1. Ag7Al (I4/mmm), (100) surface, 6.1 Å film: EAM (force field) surface energy 0.98 J/m2
2. ordered ScIn<sub>0.8</sub>Ga<sub>0.2</sub> (#123), (101) surface, 9.4 Å film: HSE06 hybrid DFT (remark: doubtful: it includes the strain energy of another functional's geometry) surface energy 1.34 J/m2
3. NbW<sub>2</sub>Si<sub>6</sub> (#139), (110) surface, 9.1 Å film: PET-OMat-S (machine-learned potential) surface energy 1.97 J/m2
4. Ta<sub>2</sub>Ru (#139), (001) surface, 14.5 Å film: DFT (PBEsol) surface energy 3.78 J/m2
5. (110)-oriented Heusler ErAg2In surface, 4.9 Å thick film: DFT (PBEsol) surface energy 0.93 J/m2
6. Ca2YAu3 (Cmmm), (010) surface, 15.2 Å film: DFT-LDA surface energy 1.00 J/m2
7. RuIr5 (P4/mmm), (110) surface, 3.8 Å film: DFT-LDA (remark: doubtful: it includes the strain energy of another functional's geometry) surface energy 3.85 J/m2
8. LaIrRhAs<sub>2</sub> (#129), (100) surface, 4.3 Å film: HISS (remark: doubtful: it includes the strain energy of another functional's geometry) surface energy 1.05 J/m2
9. WRh<sub>2</sub> (#141), (001) surface, 22.9 Å film: SG4 (remark: doubtful: it includes the strain energy of another functional's geometry) surface energy 3.56 J/m2
10. Ti<sub>2</sub>Te<sub>3</sub> (#12), (010) surface, 3.7 Å film: r2SCAN meta-GGA surface energy 0.41 J/m2
11. BaH<sub>2</sub>TeO<sub>2</sub>F<sub>4</sub> (#31), (100) surface, 16.4 Å film: SevenNet-0 (machine-learned potential) surface energy 0.21 J/m2
12. TaMoN (Cm), (010) surface, 4.4 Å film: optB88-vdW (remark: doubtful: it includes the strain energy of another functional's geometry) surface energy 2.75 J/m2
13. VNi (#129), (110) surface, 10.4 Å film: HSE06 hybrid DFT (remark: doubtful: it includes the strain energy of another functional's geometry) surface energy 2.57 J/m2
14. CaPtAl (#129), (100) surface, 8.4 Å film: MACE-MPA-0 (machine-learned potential) surface energy 0.94 J/m2
15. WMoCr (P3m1), (11-20) surface, 8.6 Å film: r2SCAN meta-GGA surface energy 3.31 J/m2
16. Rh<sub>5</sub>Zn (#123), (101) surface, 10.5 Å film: HSE12s (remark: doubtful: it includes the strain energy of another functional's geometry) surface energy 2.26 J/m2
17. Cs<sub>2</sub>ReFBr<sub>5</sub> (#107), (100) surface, 11.2 Å film: SevenNet-l3i5 (machine-learned potential) (remark: not the ground state) surface energy 0.04 J/m2
18. Ta<sub>5</sub>Cu<sub>4</sub>Ge<sub>4</sub> (#87), (101) surface, 6.9 Å film: DFT (PBEsol) surface energy 2.37 J/m2
19. CsAcTe2 (R-3m), (11-20) surface, 7.2 Å film: r2SCAN+D4+SOC (remark: doubtful: it includes the strain energy of another functional's geometry) surface energy 0.54 J/m2
20. Sc<sub>2</sub>Se<sub>3</sub> (#70), (001) surface, 17.1 Å film: r2SCAN meta-GGA surface energy 0.49 J/m2
21. Mg2YAs2 (P-3m1), (0001) surface, 13.7 Å film: PET-MAD-S 1.6 (machine-learned potential) surface energy 0.72 J/m2
22. RhCo<sub>2</sub>Ni (#139), (100) surface, 3.6 Å film: vdW-DF2 (remark: doubtful: it includes the strain energy of another functional's geometry) surface energy 1.66 J/m2
23. Mn<sub>4</sub>AlC<sub>2</sub>As (#187), (11-20) surface, 4.4 Å film: r2SCAN meta-GGA surface energy 1.66 J/m2
24. Co<sub>4</sub>InO<sub>8</sub> (#216), (001) surface, 4.1 Å film: PET-OMat-S (machine-learned potential) surface energy 0.63 J/m2